DFT results

r2SCAN+U predicts that monoclinic BeCo(SeO₃)₂ (space group P2₁) has a mass per unit volume of 4.51 g/cm³ and a ΔE vs. competing phases of 51 meV atom⁻¹.
GGA-PBEsol gives tetragonal Ta₃W₂ (space group I4/mmm) a mass per unit volume of 18.07 g/cm³ and a D(EF) of 0.87 per eV per atom.
r²SCAN predicts that tetragonal magnesium diboride (MgB₂) (space group I4₁/amd) has a mass per unit volume of 2.72 g/cm³, a ΔE vs. competing phases of 147 meV atom⁻¹, a cohesive energy (E_coh) of 4.73 eV/atom and a D(EF) of 0.17 per eV per atom. Experiment gives MgB2 (P6/mmm) a density of 2.57 g/cm³ and a cohesive energy of 323.3 kcal/mol, or 4.673 eV per atom (derived from formation enthalpy at 298 K).
r2SCAN+rVV10 gives tetragonal Na₂ZnGeSe₄ (space group I4̄) a mass per unit volume of 4.04 g/cm³, a ΔE vs. competing phases of 20 meV atom⁻¹ and a cohesive energy (E_coh) of 3.21 eV/atom.